Simulation summary

* amorphous In-Ga-Zn oxide (In:Ga:Zn = 2:1:3), Zn atom (bonded to 5 O; 3.28 Å from the defect) at an O vacancy holding one H (charge +1; as H on metal; the missing O was bonded to 1 In, 1 Ga and 2 Zn; nearest metals Ga at 1.8 Å, Zn at 2.0 Å, Zn at 2.4 Å, In at 2.6 Å and Zn at 3.5 Å): LAK on r2SCAN geometries (remark: such values missed their lab check; a learned potential made the glass) ⁶⁷Zn NMR quadrupolar coupling parameter C_Q 30.7 MHz
* CH<sub>3</sub> on Si-terminated C54-TiSi<sub>2</sub>(111): optB88-vdW//rev-vdW-DF2 (remark: the same calculation in rev-vdW-DF2 missed its lab check) adsorption energy (negative values indicate binding) -2.11 eV, E<sub>f</sub> (vs. CH<sub>4</sub>(g), H<sub>2</sub>(g)) 0.30 eV
* a free-standing (100) film of 8 cation layers cut from tetragonal (P42/nmc) ZrO2, indexed on a 3.6 × 3.6 × 5.2 Å cell, with 3 × (O replaced by 2 F) on each face per 37 Å² cell: r2SCAN+rVV10 (remark: not checked against measurements; it may have no barrier to the lower form; only metastable) layer-averaged cation Bader charge (cation layer 1, numbered from the side with the higher vacuum level) 2.76 e, layer-averaged cation Bader charge (cation layer 2, numbered from the side with the higher vacuum level) 2.70 e, layer-averaged cation Bader charge (cation layer 3, numbered from the side with the higher vacuum level) 2.68 e, layer-averaged cation Bader charge (cation layer 4, numbered from the side with the higher vacuum level) 2.69 e, layer-averaged cation Bader charge (cation layer 5, numbered from the side with the higher vacuum level) 2.69 e, layer-averaged cation Bader charge (cation layer 6, numbered from the side with the higher vacuum level) 2.70 e
* bcc cesium, structure optimized with r2SCAN: DFT (r2SCAN) ρ₀ × λ, isotropic constant electron mean free path 31.4 ×10⁻¹⁶ Ω m²
* H-adatom-decorated W_Mo in isolated 1L 2H-MoSe<sub>2</sub>: dielectric-dependent range-separated hybrid r2SCAN thermodynamically stable charge state with the Fermi level at mid-gap 0.00 e, most positive stable charge state 1 e, most negative stable charge state -1 e
* indium gallium zinc oxide (R3m, #160), zinc-site lithium, single-mode RTA at T = 300 K, ordered approximant, net defect charge -1 e, 1×10²⁶ defects/m³, e-ph scattering omitted: PBEsol (partly with r2SCAN force constants) + T-matrix and Boltzmann transport (remark: the same calculation in r2SCAN missed its lab check on dopants that give free carriers; the defect's scattering is probably a little low; the real, disordered material conducts heat much less well) frequency at which the cumulative κ<sub>L</sub> reaches 50% of its total 1.5 THz, phonon mean free path (MFP) at which cumulative κ reaches 50% of the total 230 nm
* SiH<sub>3</sub>F(ads) → SiH<sub>3</sub>(ads) + F(ads) on the Mo(110) surface: r2SCAN+rVV10//rev-vdW-DF2 (remark: the same calculation in rev-vdW-DF2 missed its lab check; it probably has a faster way to split) activation energy (E<sub>a</sub>) relative to the adsorbed reactant state 1.53 eV, TS energy vs. gas-phase reactant -1.32 eV
* gas-phase reaction Sn(MeCp)2 → Sn(MeCp) + MeCp: a collision-limit estimate on ωB97M(2)//PBE0-D3(BJ) (remark: not checked against measurements) log10 of the upper limit to the high-pressure-limit rate constant (s⁻¹) at 200 °C -9.6, log10 of the upper limit to the high-pressure-limit rate constant (s⁻¹) at 300 °C -4.3, log10 of the upper limit to the high-pressure-limit rate constant (s⁻¹) at 400 °C -0.6
* gas-phase reaction HfCp2(NH2)2 → HfCp2(NH2) + NH2: PBE0-D3(BJ) R(Hf-N_LG) in the reactant, LG = leaving group 2.066 Å, Σ(Wiberg-Mayer bond orders) to the leaving ligand 0.98, relaxed bond force constant k<sub>relaxed</sub> for the bond that dissociates 263 N/m, Bader charge of the leaving ligand in the reactant -0.63 e, electronic bond dissociation energy without fragment relaxation 407 kJ/mol
* palladium silicide (P-62m, #189), unsupported Ø 0.56 nm nanowire with [0001] axial orientation, made, 6 atoms per unit cell, composition Pd<sub>4</sub>Si<sub>2</sub>, T = 300 K, transport along the wire axis: PBEsol on rescaled r2SCAN geometries (remark: not checked against measurements; partly reconstructed from the ideal cut) ballistic conductance at E − E<sub>F</sub> = -0.2 eV 3.99 G₀, ballistic conductance at E − E<sub>F</sub> = -0.1 eV 4.02 G₀, ballistic conductance at E − E<sub>F</sub> = +0.1 eV 4.98 G₀, ballistic conductance at E − E<sub>F</sub> = +0.2 eV 5.10 G₀
* silicon, chromium–aluminum complex (Cr<sub>i</sub>–Al<sub>Si</sub>), charge 0, spin 5/2, about C3v symmetry, nucleus: Si with 4 Si at 2.35 to 2.36 Å, 4.5 Å from the atom with the most spin, mean of 6 alike: r2SCAN on HSE06 geometries (remark: the isotropic part lacks core polarization) isotropic hyperfine constant a(²⁹Si) -3.25 MHz, anisotropic part b of the silicon-29 hyperfine interaction (where A∥ = a + 2b) -0.18 MHz
* Al<sub>2</sub>O<sub>3</sub> on the cation-terminated In<sub>0.5</sub>Ga<sub>0.5</sub>As(001) surface, O atom (bonded to 3 Al at 1.76 to 1.95 Å; 2.6 Å from the defect's centre; 5.6 Å into the amorphous Al2O3 from the interface) at an O vacancy (charge 0; 4.5 Å into the amorphous Al2O3 from the interface) in a stack: hybrid DFT (HSE06) (remark: one small model of the interface; the alloy is an ordered stand-in) IAO-derived net atomic charge q(O) in the ground state -0.89 e
* tantalum diboride (P6/mmm, #191), H bound to the B vacancy, H adjacent to 3 Ta and 4 B, including the cost of creating the B vacancy, relative to gas-phase H<sub>2</sub> and pure boron: DFT (r2SCAN) (remark: not checked against measurements; the real crystal is probably full of vacancies, unlike this ideal one) energy of solution ΔE<sub>sol</sub> (ZPE not included) 0.47 eV, E<sub>sol</sub> (with ZPE) 0.55 eV
* OH-terminated α-cristobalite SiO<sub>2</sub>(101) with 4.9 single Si-OH groups per nm², band of the Si-O stretch of OH bonded to Si (mixed with the motion of the slab's own bonds; bend of OH bonded to Si; one mode per cell) at the reacting site before the step O-HfCl3* + N2H4 → O-HfCl2(NHNH2)* + HCl (earlier: HfCl4 binds at O-H and loses Cl as HCl), in-plane cell area of 1.6 nm²: DFT (PBEsol) average length of the stretching bonds 1.628 Å
* vacuum-separated Hf<sub>0.5</sub>Zr<sub>0.5</sub>O<sub>2</sub> (100) slab containing 4 cation planes and constructed from the antipolar orthorhombic structure (space group Pbca), indices based on a 10.0 × 5.2 × 5.1 Å unit cell, layered Hf/Zr ordering, bare surfaces: r2SCAN+rVV10 (remark: not checked against measurements) γ<sub>surf</sub> (mean of both faces) 2.2 J/m2, ΔE vs. bulk monoclinic (P21/c) 942.3 meV per cation, E(parent bulk) − E(monoclinic P21/c bulk) 21.6 meV per cation, size of the vacuum-level shift from one face to the other 0.00 eV
* 5L-WS<sub>2</sub> in the AbA BcB AbA BaB AcA configuration, stacking written from the bottom layer up, anion sites capitalized: HSE06 on r2SCAN+rVV10 geometries (remark: not checked against measurements) VBM at Γ relative to the vacuum level above -5.558 eV, projected weight of the highest-energy valence band state on layer 1 from the bottom 8 %, projected weight of the highest-energy valence band state on layer 2 from the bottom 32 %, projected weight of the highest-energy valence band state on layer 3 from the bottom 35 %, projected weight of the highest-energy valence band state on layer 4 from the bottom 20 %, projected weight of the highest-energy valence band state on layer 5 from the bottom 5 %
* Hf<sub>0.5</sub>Zr<sub>0.5</sub>O<sub>2</sub> (polar orthorhombic Pca2₁) doped with Zn on 6.25% of the cation sublattice and charge-balanced by vacancies on 3.12% of O sites, no applied stress, one quasirandom Hf<sub>15</sub>Zr<sub>15</sub>Zn<sub>2</sub>O<sub>62</sub> supercell, single-domain homogeneous reversal, Pbcm-mediated, O crossing from one side of the cation planes to the other: r2SCAN+rVV10 average anion displacement relative to the cations 0.753 Å, average dynamical charge per anion along the switching path -1.99 e
* single Au adatom on free-standing pristine monolayer 1H-MoS<sub>2</sub> under 6% biaxial tensile strain, TS for passing through the sheet: r2SCAN+rVV10 absolute out-of-plane displacement from the sheet mid-plane 0.00 Å, net atomic charge of Au from Bader analysis -0.01 e, site-projected moment of Au (Hirshfeld scheme) 0.02 μ_B, net spin magnetization 1 μ_B, closest Au–S distance 2.46 Å, closest Au–Mo distance 2.64 Å
* amorphous indium gallium zinc oxide with an atomic ratio of In:Ga:Zn = 3:1:2, O atom (bonded to 3 In and 1 Zn; 3.88 Å from the defect) at an O vacancy holding one H (charge -1; as H on metal; the missing O was bonded to 2 In and 1 Ga; nearest metals Ga at 1.8 Å, In at 2.2 Å, In at 2.4 Å, Ga at 3.4 Å and Zn at 3.5 Å): LAK on r2SCAN geometries (remark: such values missed their lab check; a learned potential made the glass; it may ionize in a larger cell; metals trap two of the electrons, and in HSE06 such forms are almost never as stable as charge +1) ¹⁷O quadrupole coupling C_Q (eQV_zz/h) -1.44 MHz
* Ga-Zn-O in the amorphous phase (Ga:Zn at. ratio 2:1), Ga atom (neighbours O at 1.82, 1.83 and 1.87 Å; H at 1.71 Å; nearest metal Ga at 2.82 Å; 1.68 Å from the defect) at an O vacancy holding one H (charge 0; as H on metal; the missing O was bonded to 3 Ga; nearest metals Ga at 1.7 Å, Ga at 1.9 Å, Ga at 2.2 Å, Zn at 3.1 Å and Ga at 3.1 Å): HSE06 on r2SCAN geometries (remark: a learned potential made the glass; this form is never the stable one in HSE06) s-orbital spin population in the atom's PAW sphere 0.004 electrons, n<sub>p</sub>↑ − n<sub>p</sub>↓ within the atomic PAW sphere 0.016 electrons, d spin density integrated over the atom's PAW sphere 0.018 electrons
* gas-phase reaction GaMe2(OAc) → GaMe2 + OAc: r2SCAN-D4//PBE0-D3(BJ) (remark: not checked against measurements) BDE_298 454.4 kJ/mol
* a-Si<sub>3</sub>N<sub>4</sub> with 4.3 NH<sub>2</sub>/nm² and 4.3 NH/nm², reaction APTES → C9H22NO3Si* + H* (by N-H scission, opening one of the surface's Si-N bonds; APTES = (3-aminopropyl)triethoxysilane), A = 1.16 nm² per cell: r2SCAN+rVV10 (remark: not checked against measurements; its edge-sharing tetrahedra may be unusually reactive; one patch of a glass that a learned potential made; the slab has a lower form) annealed-surface reaction energy, separated reactants to adsorbed products -1.22 eV
* Ni(111) with adsorbed CHCHC(O)CHCCHC: rev-vdW-DF2 nearest surface Ni distance from adsorbate C 1.82 Å, nearest surface Ni distance from adsorbate O 1.98 Å, maximum C–C bond distance in the adsorbate 1.47 Å, r(C–O) within the adsorbate 1.30 Å
* Si dangling bond (two O neighbors and one Si neighbor) near the interface between SiO<sub>2</sub> and Si<sub>0.75</sub>Ge<sub>0.25</sub>(110) pseudomorphically strained to Si, 1.4 Å into the amorphous SiO2 from interface 1, total charge 0, reaction: Si• + HF → Si-F + H: DFT (r2SCAN) (remark: one path at one site in one model; not checked against measurements) forward reaction barrier 0.78 eV, reverse reaction barrier 1.73 eV, energy of reaction (final minus initial state) -0.95 eV
* W atom inserted into amorphous Hf<sub>41</sub>Si<sub>11</sub>N<sub>48</sub>, relaxation started from the biggest holes in the network, averaged over sites: PBEsol on r2SCAN geometries (remark: the same calculation in r2SCAN missed its lab check; a learned potential made the glass; single hops understate the barrier to diffusion) lowest barrier for a single hop 1.53 eV, saddle-point energy of the lowest-barrier hop relative to bulk W 2.91 eV
* BaZrO<sub>3</sub> with the perovskite structure, (110) film at +2% biaxial strain, space group Ibam, pseudocubic axes a ≤ b, single domain at 0 K and fixed strain: DFT-LDA (remark: not checked against measurements) lowest principal static dielectric constant 46.9, intermediate principal value of the static permittivity tensor 62.8, largest principal static dielectric constant 70.3
* cubic BAs (F-43m), Ge on B's site, charge +1, no free-carrier scattering: r2SCAN + T-matrix and Boltzmann transport (remark: this method missed its lab check on dopants that give free carriers) 300 K lattice thermal conductivity at a defect density of 1E17 cm-3 1430 W m-1 K-1, lattice thermal conductivity κ<sub>L</sub> (300 K, 1e18 defects/cm³) 1240 W m-1 K-1, phonon thermal conductivity at 300 K and a defect density of 1 × 10¹⁹ cm⁻³ 640 W m-1 K-1, lattice thermal conductivity at 300 K for a defect concentration of 1 × 10²⁰ cm⁻³ 194 W m-1 K-1, κ<sub>lat</sub>(300 K) at a defect concentration of 1×10²¹ cm⁻³ 65.7 W m-1 K-1
* gas-phase dissociation Zn(OH)(Me-amd)⁻ → Zn(Me-amd)⁻ (rearranged) + OH, Me-amd: N,N'-dimethylacetamidinato: ωB97M-V//ωB97X-D3(BJ) (remark: not checked against measurements; the ion is at best metastable; a dipole-bound anion wouldn't show in this basis) dissociation energy at 0 K 2.61 eV
* Te(CF<sub>3</sub>)⁺ formation from gas-phase Te(CF<sub>3</sub>)Cl (e⁻ + Te(CF<sub>3</sub>)Cl → Te(CF<sub>3</sub>)⁺ + Cl + 2e⁻): PBE0-D3(BJ)//ωB97X-D3(BJ) (remark: not checked against measurements) thermodynamic threshold (T = 0 K) 11.77 eV
* interstitial Mo impurity in carbon-doped silicon oxide (SiCOH) with 2 CH3 per 3 Si, +2 charge state, Fermi level at the middle of the gap, averaged over supercells using the most stable site in each: DD-PBE0 on r2SCAN geometries (remark: not checked against measurements; the glass is a bond-switching model) solution energy relative to an isolated Mo atom -0.94 eV
* CHNH* → HCN* + H* on Al/Rh-terminated RhAl(110): optB88-vdW//rev-vdW-DF2 (remark: the same calculation in rev-vdW-DF2 missed its lab check; further bonds break past the saddle) activation energy (E<sub>a</sub>) relative to the adsorbed reactant state 1.52 eV
* unimolecular decomposition of FeF<sub>2</sub>(CO)<sub>4</sub>(g) to FeF(CO)<sub>4</sub>(g) and F(g): B2GP-PLYP-D3(BJ)//ωB97X-D3(BJ) (remark: not checked against measurements; the double hybrid and the other functionals disagree; a ground state's spin is unsure) bond cleavage energy at 0 K 2.47 eV